We ran PBE+D3(BJ) on AsSSb<sub>3</sub>Te<sub>5</sub> [R3m] and found that its hole mass (harmonic mean over directions) is 0.147 m_e.